amorphous SiO2 with 4.1 OH per nm², reaction O-H* + MoOCl4 → O-MoOCl3* + HCl, 1.45 nm² cell, gas at 10 Pa by transition-state theory on HSE06-D3(BJ)//r²SCAN+rVV10 (remark: not checked against measurements; one patch of a glass that a learned potential made; the slab has a lower form) -> Arrhenius-form activation energy for release of the gaseous product from the surface at 250 °C 0.37 eV, log10 of the first-order rate constant for desorption of the gaseous product in s⁻¹ at 250 °C 12.3